## wurtzite InP(10-10), thickness t = 7.3 Å
MACE-MPA-0+D3(BJ) (machine-learned potential) results
surface formation energy: 0.70 J m⁻²
experimental value: InP (F-43m): surface energy = 0.86 J/m² (single crystal, (110) face, indentation bend fracture)

## rock salt ZrN(001) [Fm-3m], thickness t = 15.9 Å
PBE+rVV10L results
remark: doubtful: it includes the strain energy of another functional's geometry
surface formation energy: 1.67 J m⁻²

## K2NaAlAs2(010) [Ibam], thickness t = 7.6 Å
DFT (LDA) results
remark: doubtful: it includes the strain energy of another functional's geometry
surface formation energy: 0.23 J m⁻²

## bcc Ta(001), thickness t = 13.1 Å
DFT-PBEsol results
surface formation energy: 2.76 J m⁻²
experimental value: Ta (Im-3m): mean surface energy = 2.5 J/m² (at the melting point)

## Ti4MoN5(100) [C2/m], thickness t = 4.3 Å
PET-MAD-S 1.6 (machine-learned potential) results
surface formation energy: 3.00 J m⁻²

## marcasite-type OsSb2(100), thickness t = 11.9 Å
DFT (LDA) results
surface formation energy: 2.27 J m⁻²

## δ-AuSn [P63/mmc], (10-10) surface, 15.0 Å film
DFT-PBE results
surface formation energy: 0.65 J m⁻²

## AuGaTe2 [R3m], (11-20) surface, 6.8 Å film
DFT-PBEsol results
remark: doubtful: it includes the strain energy of another functional's geometry
surface formation energy: 0.24 J m⁻²

## WZ GaAs(10-10), thickness t = 13.8 Å
SevenNet-0 (machine-learned potential) results
surface formation energy: 0.48 J m⁻²
experimental value: GaAs (F-43m): surface energy = 0.76 J/m² ((110) face, fracture surface energy)

## In5AlN6(10-10) [P31m], thickness t = 15.6 Å
PW91 results
remark: doubtful: it includes the strain energy of another functional's geometry
surface formation energy: 1.41 J m⁻²

## Li3As(111) [Pm-3m], thickness t = 11.4 Å
DFT (r2SCAN) results
remark: doubtful: it includes the strain energy of another functional's geometry
surface formation energy: 0.43 J m⁻²

## 4H-ZnS(11-20), thickness t = 9.5 Å
DFT-PBEsol results
surface formation energy: 0.51 J m⁻²

## anatase-type ZrO2 [I41/amd], (001) surface, 10.7 Å film
optB88-vdW results
surface formation energy: 1.35 J m⁻²
experimental value: ZrO2 (monoclinic, P21/c): mean surface energy = 1.9 J/m² (surface enthalpy, derived from experimental data)

## MnP-type PtGe(100) [Pnma], thickness t = 8.7 Å
DFT-PBE results
surface formation energy: 1.28 J m⁻²

## AgAsO2(001) [C2], thickness t = 18.9 Å
DFT-PBE results
remark: doubtful: it includes the strain energy of another functional's geometry
surface formation energy: 0.32 J m⁻²

## rock salt MgSe(110) [Fm-3m], thickness t = 7.8 Å
PBEsol+D3 results
surface formation energy: 1.01 J m⁻²

## wurtzite GaP(10-10) [P6_3mc], thickness t = 10.0 Å
DFT-PBE results
remark: doubtful: it includes the strain energy of another functional's geometry
surface formation energy: 0.68 J m⁻²
experimental value: GaP (zinc-blende, F-43m): surface energy = 1.9 J/m² ((110) face)

## dhcp Co(0001), thickness t = 9.9 Å
DFT-PBEsol results
surface formation energy: 2.57 J m⁻²
experimental value: Co (Fm-3m): mean surface energy = 1.95 J/m² (solid-vapour, near melting point)

## MgSiO3(100) [C2/m], thickness t = 20.7 Å
rigid-ion Morse (force field) results
surface formation energy: 1.23 J m⁻²

## La3Ga(111) [Pm-3m], thickness t = 11.4 Å
LDA (VWN) results
remark: doubtful: it includes the strain energy of another functional's geometry
surface formation energy: 0.89 J m⁻²

## LaYO3(11-20) [P3m1], thickness t = 3.8 Å
DFT-PBE results
remark: doubtful: it includes the strain energy of another functional's geometry
surface formation energy: 0.89 J m⁻²

## rutile-type CrO2(100), thickness t = 6.7 Å
DFT-PBE results
surface formation energy: 0.95 J m⁻²

## Ag2In(11-20) [R3m], thickness t = 4.5 Å
DFT (r2SCAN) results
remark: doubtful: it includes the strain energy of another functional's geometry
surface formation energy: 0.73 J m⁻²

## Bi2O2Se(101) [I4/mmm], thickness t = 11.1 Å
revPBE+D3(BJ) results
remark: doubtful: it includes the strain energy of another functional's geometry
surface formation energy: 1.07 J m⁻²